First-principles data

MnVCl$_4$I$_2$ [C2/m, #12] by r²SCAN+rVV10 => density 3.693 g/cm³, mean distance to the nearest neighbour 2.468 Å, lattice constant a 6.704 Å, lattice constant b 10.87 Å, lattice constant c 6.193 Å, β of the conventional cell 92.39 °